Computed values

Within PBEsol ΔSCF on r2SCAN+rVV10 geometries, a surface Ta atom (bonded to 5 N, and to F of the adsorbate; 0.5 Å below the adsorbate-free surface's top heavy atom; one of 4 alike) beside reacted SF6 (split into F2S (on Ta) and 4 × F (on Ta)) on uncovered, distorted (100) face of TaN in its cubic phase (at a coverage of 0.65/nm²) (remark: its lab check passed, but had no case like this; the thin slab distorts; the surface is metastable, as it has a lower form; the slab is probably too thin, so it may be 0.4 eV off; its calibration, in a metal, may not carry over; other products may be lower) is found to have a Ta 4f7/2 core-electron binding energy (CEBE) from EF on a scale anchored to one measured line of 24.10 eV.